r²SCAN+rVV10 run on H-terminated Si(001)-(2×1), band of the rock of GeH2 bonded to two Si (one mode per cell) at the reacting site before the step H* + H* → H2(g) (with one atom from each of two neighbouring top atoms that aren't dimerised (GeH-H and GeH-H); each site atom also has an outer H), simulation cell of 2.4 nm² (remark: less sure, as it couples to atoms that were held) finished: wave number (harmonic) = 384 cm-1, harmonic freq. (deuterated, H → D) = 277 cm-1
PBEsol at r²SCAN's lattice run on α-quartz SiO₂ (P3₂21), C on the Si site (C_Si), charge 0, C2 symmetry, local vibrational mode: the 3rd highest of 6, in a phonon gap (remark: its lab check passed, but had no case like this) finished: wave number within the harmonic approximation = 968 cm-1